[r2SCAN] Ga4InP2As3 (R3m), at a pressure of 1 GPa: mean atomic volume = 22.5 Å3/atom
[HSE06] SrC2-II: calculated band-gap energy = 3.48 eV
[PET-MAD-S 1.6 (machine-learned potential)] In3NPSb (P3m1): mean atomic volume = 24.7 Å3/atom
[HSE12s+SOC] Nb6TeSe (Pm-3): average DOS within approximately ±0.4 eV of the Fermi level = 0.457 states/eV per atom, VRH shear modulus G = 96.30 GPa, isotropic Young's modulus in the Voigt–Reuss–Hill (VRH) scheme = 244.5 GPa, max. Γ phonon freq. (computed cell) = 286.4 cm-1, Nb3Te–Nb3Se mixing energy (Pm-3n endmembers as reference) = 18.13 meV atom⁻¹, ν (Hill average) = 0.269
[PET-OMat-S (machine-learned potential)] CuSn5 (Cmmm): lowest zone-center optical phonon frequency (negative if imaginary) = -31.34 cm-1
[rVV10] TiZrSeTe3 (P3m1), on the lattice of TiMoSeTe3: lowest zone-center optical phonon frequency (negative if imaginary) = 21.04 cm-1
[evGW0@r2SCAN] Ruddlesden-Popper SnBa2O4, uniaxially strained by +3% along [100]: calculated Eg^dir = 5.054 eV
[HSEsol] Sn2Li2BrCl5 (P1) (remark: without LO-TO splitting): highest phonon wavenumber at q = 0 (without LO–TO splitting) = 303 cm-1